Simulation summary

compound ZrN (B₁) with nitrogen richness equal to 0.2
functional: PBE surface energies in the Wulff construction
area fraction of {100} facets: 100 %

compound PtIn₂ (C₁) with indium richness equal to 0.8
functional: PBE surface energies in the Wulff construction
area fraction of {100} facets: 0.738 %